{"formula": "wurtzite GaN with In on 16.7% of the cation sites", "case": "(0001) film at -3% biaxial strain, one quasi-random Ga40In8N48 cell, uniform polarization reversal through the layered hexagonal structure", "xc": "r²SCAN+rVV10", "mean travel of the anions relative to the cations [Å]": 1.406, "effective charge of an anion over its travel [e]": -2.88}